Calculated properties

Formula; Space group; Case; Theory; Remark; Result
amorphous In-Ga-Zn oxide (In:Ga:Zn = 2:1:1); -; "Zn atom (bonded to 5 O; 2.85 Å from the defect) at interstitial H (charge -1; as H on metal; nearest metals In at 1.8 Å, In at 2.7 Å, Zn at 2.8 Å, Zn at 2.9 Å and Zn at 3.5 Å)"; LAK on r2SCAN geometries; "such values missed their lab check; a learned potential made the glass; usually not the lowest form at this charge"; ⁶⁷Zn C_Q -23.6 MHz
gaseous VCp2; -; name: bis(cyclopentadienyl)vanadium; binary-encounter-Bethe (BEB) theory on Hartree-Fock orbitals with an ωB97M-V threshold; not checked against measurements; "total electron impact ionisation cross-section at 8 eV 0.159 Å²; total electron impact ionisation cross-section at 10 eV 1.14 Å²; total electron impact ionisation cross-section at 12 eV 2.80 Å²; total electron impact ionisation cross-section at 15 eV 5.20 Å²"
the reaction Mo(CH2CHCH2)Cp(CO)2(g) + 21/2 O2(g) → Mo(s) + 8 CO2(g) + 2 CO(g) + 5 H2O(g); -; -; RPBE//rev-vdW-DF2; this method missed its lab check, putting depositions too far uphill; "electronic energy of reaction -41.71 eV; Gibbs free energy of reaction at 200 °C and 1 bar partial pressure of each gas -43.71 eV; Gibbs free energy of reaction at 300 °C and 1 bar partial pressure of each gas -44.16 eV; Gibbs free energy of reaction at 400 °C and 1 bar partial pressure of each gas -44.62 eV"
a Si dangling bond (backed by three Si) near the interface of HfO2 on Si(001); -; 0.6 Å into the Si from interface 1, the upper (001) face of Si against HfO2, total charge 0, reaction: Si-H → bare Si + H on a nearby anion; r2SCAN + transition-state theory with a kT/h prefactor; "one path at one site in one model; the same calculation in HSE06 missed its lab check"; "log10 of the forward rate constant (s⁻¹) from the ZPE-corrected barrier at 125 °C 2.0; log10 of the forward rate constant (s⁻¹) from the ZPE-corrected barrier at 400 °C 6.7"
α-quartz silica; -; C-Na pair (C_Si–Na_i), charge 0, spin 1/2, about C1 symmetry, nucleus: O with 1 C at 1.37 Å, 1 Si at 1.65 Å and 1 Na at 2.77 Å, 1.37 Å from the atom with the most spin; DD-PBE0 on HSE06 geometries; -; "Fermi contact hyperfine coupling a_iso of ¹⁷O -7.33 MHz; axial component of the ¹⁷O hyperfine tensor, (A∥ − A_iso)/2 -16.3 MHz; electric quadrupole interaction constant eQV_zz/h of O-17 -9.27 MHz; Voronoi spin population of the atom 0.081 electrons"
amorphous ternary oxide containing gallium and zinc in a mole ratio of 5 to 1; -; Zn atom (bonded to 4 O at 1.86 to 2.35 Å), defect-free, quenched sample 7; r2SCAN meta-GGA; "such values missed their lab check; a learned potential made the glass"; "⁶⁷Zn C_Q 44.7 MHz; electric field gradient asymmetry parameter 0.77"
fourth intermediate in the aqueous cleavage of the Si-N bond of Si(NHSiH3)(NH2)2-NH2 (a cluster model of silicon nitride) by HF with H3PO4; -; "3 further explicit waters, etchant at 1 mol/L, its parts already together, associative path; at this point: adduct"; ωB97M-V/SMD//B3LYP-D4; -; "Wiberg bond index (WBI) for the Si-N bond to the departing group 0.54; intrinsic atomic orbital (IAO) charge on the Si center 1.79 e; IAO partial charge of the leaving nitrogen atom -0.79 e; WBI of the newly formed Si–F bond 0.47"
Si-Si bond of the silicon cluster model Si(OH)3-Si(OH)3 undergoing oxidation by HO2⁻ in aqueous solution; -; 3 further explicit waters, etchant at 1 mol/L, an alternative to the lowest path found, multistep oxidation; r2SCAN-D4/SMD//B3LYP-D4; this method missed its lab check; effective activation Gibbs energy at 25 °C (maximum rise above the lowest preceding minimum, reactants included) 25.3 kJ/mol
ruthenium; P6_3/mmc; B adatom on the (0001) surface, unreconstructed, with the B step (close-packed, with a triangular microfacet), on the vicinal (01-19) surface with terraces 10.5 Å wide on average, between A and B steps in turn, one B per 8.1 Å of step, with B at the step, in an hcp hollow, bonded to 1 Ru of the step's edge and 2 Ru of the terrace; GGA-PBEsol; "not checked against measurements; on a coarse k-mesh; may be a saddle"; energy relative to the most stable step site 0.50 eV
reaction Ni(iPr-amd)2* → Ni(iPr-amd)* + iPr-amd* on Al-terminated Ni2Al3(10-11); -; iPr-amd: N,N'-diisopropylacetamidinate; harmonic transition-state theory on optB88-vdW//rev-vdW-DF2; the same calculation in rev-vdW-DF2 missed its lab check on barriers; "base-10 logarithm of the forward reaction rate constant in s⁻¹ at 200 °C 7.6; base-10 logarithm of the forward reaction rate constant in s⁻¹ at 300 °C 8.7; base-10 logarithm of the forward reaction rate constant in s⁻¹ at 400 °C 9.4; base-10 logarithm of the per-site reverse rate constant in s⁻¹ at 300 °C and unit coverages -4.1; log10 γ at 300 °C, γ = reaction probability per gas-surface collision 0.0"
bare TiN(100); -; "C atom (in C3H7O; bonded to 3 H and C; one of 2 alike) of the adsorbed product of the step Ti(OiPr)4 → Ti(OiPr)3* + OiPr*, coverage 0.86 per nm²"; r2SCAN ΔSCF on r2SCAN+rVV10 geometries; "not checked against measurements; not fully relaxed in its magnetic state; the product may have lower forms"; initial-state part of the C 1s shift (relative to C bonded to 3 H and C in gaseous Ti(OiPr)4, after adding the adsorbate-free surface's work function) 0.37 eV
alpha-Al2O3; R-3c; Cl on O's site next to Si on Al's site, charge +1, spin 1/2, about C1 symmetry, nucleus: O with 1 Si at 1.72 Å and 3 Al at 1.89 to 2.15 Å, 1.72 Å from the atom with the most spin; r2SCAN on HSE06 geometries; this charge is never the stable one; Voronoi spin population of the atom 0.043 electrons
tetragonal (P42/nmc) Hf0.25Zr0.75O2 with Sc on 12.5% of the cation sites and compensating vacancies on 3.12% of the O sites; -; stress-free, one quasi-random Zr21Hf7Sc4O62 cell; GGA-PBEsol; not checked against measurements; "shortest cell edge in the pseudocubic setting 5.056 Å; second-longest pseudocubic lattice parameter 5.059 Å; maximum pseudocubic lattice parameter 5.118 Å"
pristine titanium (0001) substrate; -; "C atom (in C4MoO4; bonded to O and Mo) of reacted Mo(CO)6 (split into C4MoO4 (on Ti), C (on Ti), O (on Ti) and CO (on Ti)), coverage 0.84 per nm²"; PBEsol ΔSCF on r2SCAN+rVV10 geometries; "its lab check passed, but had no case like this; other products may be lower"; BE(C 1s) relative to the Fermi edge with single-line experimental calibration 285.49 eV
amorphous ternary oxide containing indium and zinc in a mole ratio of 1 to 2; -; "O atom (bonded to 1 In and 3 Zn; 3.42 Å from the defect) at an O vacancy holding one H (charge +1; as H on metal; the missing O was bonded to 3 Zn; nearest metals Zn at 1.7 Å, Zn at 1.8 Å, Zn at 2.7 Å, Zn at 2.9 Å and Zn at 3.2 Å)"; LAK on r2SCAN geometries; "such values missed their lab check; a learned potential made the glass"; oxygen-17 quadrupolar coupling C_Q -1.51 MHz
H-covered GaN(0001); -; neutral Sb atom on N's site, H on three top atoms in four, 1.05 nm² cell; rev-vdW-DF2//r2SCAN+rVV10; "r2SCAN+rVV10 missed its lab check; includes a rearrangement of the surface"; E_seg, 6th → 4th layer (negative if favorable) -0.55 eV
MgZn7Se8; F-43m; Sc on Zn's site, an ordered alloy, on the 4b site with 4 Se neighbours at a mean 2.47 Å; r2SCAN with HSE06 band edges + a polaron self-interaction correction; "such peaks were too low in GaN; this method missed its lab check on levels"; luminescence band maximum for radiative capture of a hole by the defect with charge 0 2.02 eV
amorphous ternary oxide containing indium and gallium in a mole ratio of 1 to 5; -; O atom (bonded to 1 In and 2 Ga at 1.84 to 2.07 Å), defect-free, quenched sample 7; HSE06 on r2SCAN geometries; "such values missed their lab check; a learned potential made the glass"; oxygen-17 quadrupolar coupling C_Q 4.93 MHz
gallium antimonide; F-43m; Be interstitial at the Ga-core 30° Shockley partial dislocation, Burgers vector 1/6⟨112⟩, line along ⟨110⟩, glide plane (111), core structure: glide set, with its core atoms paired along the line, one defect per 17.3 Å of line; HSE06 on r2SCAN geometries; "the same calculation in r2SCAN missed its lab check in Si; an electronic state is unsure"; "segregation energy to the dislocation with EF at VBM + 0.1 eV, sign chosen so that positive means attraction 1.12 eV; segregation energy to the dislocation with EF at VBM + 0.69 eV, sign chosen so that positive means attraction 0.82 eV"
initially bare Cu2O(111), after adsorbing 9.7 HCl per nm²; -; 1.24 nm² cell; r2SCAN+rVV10; a rebuilt layer, which a real surface needn't reach; "mean Bader charge of added Cl bonded to 2 Cu -0.57 e; d(Cl-Cu), mean for added Cl bonded to 2 Cu 2.201 Å"
bare (001) face of GaAs with the β-type centered (4×4) reconstruction; -; reaction SbH3(g) → SbH2* + H* (dissociative adsorption) at the two atoms of one dimer (bare As and bare As), the dimer is the middle one of its block, 1.28 nm² cell; r2SCAN+rVV10; other bonds change too; zero-point energy correction to the reaction energy from the separated reactants to the product 0.05 eV
the reaction NbBr5* → NbBr4* + Br* on Si-terminated NbSi2(10-12) precovered with 16.9 Nb per nm²; -; 1.53 nm² cell; optB88-vdW//rev-vdW-DF2; "the same calculation in rev-vdW-DF2 missed its lab check on clean surfaces' barriers; the surface itself rearranges; counts from the reactant's rearranged layer; the layer is metastable; the clean surface was searched harder than the layer; only an estimate, as no saddle converged; the clean surface's value is doubtful"; transition-state energy relative to that on the clean surface, both referenced to the gas phase -4.06 eV
tetragonal (P42/nmc) ZrO2 with N on 1.56% of the anion sites and Cl on 1.56% of the anion sites; -; stress-free, Zr32O62NCl cell; DFT-LDA; the same calculation in r2SCAN+rVV10 missed its lab check; E − E_Pca2_1 30.5 meV per formula unit
amorphous ternary oxide containing indium and zinc in a mole ratio of 1 to 3; -; "O atom (bonded to 1 In and 3 Zn; 3.63 Å from the defect) at interstitial H (charge -1; as H on metal; nearest metals Zn at 1.6 Å, Zn at 1.7 Å, In at 3.0 Å, Zn at 3.0 Å and In at 3.1 Å)"; r2SCAN meta-GGA; "not checked against measurements; a learned potential made the glass; the structure isn't a minimum in HSE06; usually not the lowest form at this charge; without the cell's charged background, about 0.2 eV higher per unit of positive charge; with the core hole its sign may differ"; "O 1s BE shift (initial state only) vs. mean O BE of the defect-free film -0.42 eV; O 1s binding energy shift in the initial-state approximation, relative to the same atom without the defect -0.03 eV"
amorphous phase of La2Si2O7; -; reaction Si-O + HCl → Si-Cl + H-O of one molecule with one Si-O bond, at one 1.6 Å bond picked for a low transition state, with the attacked Si bonded to 4 O, and the leaving O to 1 Si and 2 La at angles of 95° and 116° to the bond, before the molecule comes; r2SCAN+rVV10; a learned potential made the glass; "net atomic charge on the attacked Si (Bader) 3.18 e; Bader charge on the leaving O atom -1.52 e"
monoclinic zirconium dioxide; -; Nb-Sc pair (Nb_Zr–Sc_Zr), in its lowest form at each charge; r2SCAN meta-GGA; "the supercell may bias an open shell's anisotropy; not checked against measurements"; "formation energy shift per percent of tensile biaxial (001) strain, q = -1, at EF = EV 28 meV/%; formation energy change per unit tensile strain under [100] uniaxial stress, q = -1, EF at the valence band maximum -29 meV/%"
fluorite calcium fluoride; -; Na-F pair (Na_Ca–F_i), in its lowest form at each charge; DD-r2SCAN; not checked against measurements; "defect relaxation volume for q = 0 12.4 Å^3; (dE_f/dε_∥)_min over orientations, (001) biaxial strain, tension positive, q = 0 -120 meV/%; upper bound over defect orientations of the formation energy change per unit tensile biaxial strain in the (001) plane, defect charge 0 -77 meV/%; rate of change of the formation energy with uniaxial-stress tensile strain along [110], q = 0, lowest value over orientations -40 meV/%; strain sensitivity of the defect formation energy under [110] uniaxial tensile stress, signed maximum over orientations (q = 0) -15 meV/%"
low-density a-InGaZnO4 (ρ = 5.53 g/cm³); -; "O atom (neighbours Ga at 1.82 Å (which has 4 O), Zn at 1.91 Å (3 O), Zn at 2.04 Å (5 O); 3.03 Å from the defect) at an O vacancy holding one H (charge -1; as H on metal; the missing O was bonded to 3 In and 1 Zn; nearest metals Zn at 2.1 Å, In at 2.3 Å, In at 2.5 Å, In at 2.5 Å and In at 2.8 Å)"; HSE06 on r2SCAN geometries; "such values missed their lab check; a learned potential made the glass; it may ionize in a larger cell; metals trap two of the electrons, and in HSE06 such forms are almost never as stable as charge +1; the sign means little, as η is near 1"; "oxygen-17 quadrupolar coupling C_Q 4.66 MHz; electric field gradient asymmetry parameter 0.99"
rutile titanium dioxide; -; Ti-site Mg (Mg_Ti), net spin 0 μB at charge 0 and 1 μB at charge -1, in a metastable form at charge -1; HISS; "the same atoms are lower as another defect; one charge is never the lowest (negative U); depends on the cell's size; such values missed their lab check"; vertical absorption energy for exciting an electron from the defect at charge -1 to the conduction band 2.04 eV
slab model of the orthorhombic Pca21 ZrO2 (001) surface (free-standing, 6 cation layers); -; polar axis c, 1×2 cell, with 2 × (OH⁻ added on the positive face and H⁺ added on the negative face), doped with 1 Ta for Zr and 1 N for O per 53 Å² cell, dopants in the outermost cation layer at the polarization's positive face; one-shot HSE06 on r2SCAN+rVV10 orbitals and geometries; "not checked against measurements; includes a lasting rearrangement of the host; sensitive to the arrangement of H; the k-mesh can miss a band edge"; "ionization energy (IE) of the surface toward which the polarization points 7.42 eV; ionization energy of the negative polar surface 6.64 eV; EA of the positively polarized surface 2.58 eV; electron affinity (negative polarization face) 1.79 eV; theoretical energy band gap (counting any surface states) 4.8 eV"
diamond cubic silicon; Fd-3m; Se-Se pair (Se_Si–Se_Si), in its lowest form at each charge; DD-r2SCAN; -; "E(+1/0) - E_VBM 0.92 eV; d(ET − EV)/dp, +1/0 level -10 meV/GPa; d(EC − ET)/dp, +1/0 level -7 meV/GPa"
monoclinic hafnia; P2_1/c; Mg-Zr pair (Mg_Hf–Zr_Hf), charge -1, spin 1/2, about C1 symmetry, nucleus: O with 3 Hf at 2.03 to 2.16 Å, 2.82 Å from the atom with the most spin; HSE06 hybrid DFT; this charge is never the stable one; site-projected net spin of p character (PAW sphere) 0.032 electrons